Simulation summary

Calculations on L12 Ni3Pd in Pm-3m, No. 221 with PBEsol yield an energy of mixing from Ni and Pd in the Fm-3m structure of 35.35 meV/atom, a Poisson's ratio (Hill average) of 0.305, a longitudinal speed of sound in a polycrystal of 5.864 km/s, a transverse speed of sound in a polycrystal of 3.105 km/s and an elastic Debye temperature of 457.2 K.